## ordered Ba0.8Ca0.2Cl2 [R-3m]
r²SCAN+rVV10 results
nearest neighbours (Ca–Cl): 2.77 Å
nearest neighbours (Ba–Cl): 3.11 Å

## Cs2NpO6Pt [I4/mmm]
r²SCAN results
nearest neighbours (Np–O): 1.85 Å
nearest neighbours (Pt–O): 1.92 Å
nearest neighbours (Cs–O): 3.06 Å